{"compound": "monoclinic YNi₃ZnAl", "space_group": "#10", "method": "DFT (PBEsol)", "room-temperature resistivity [micro-ohm cm]": 13.7}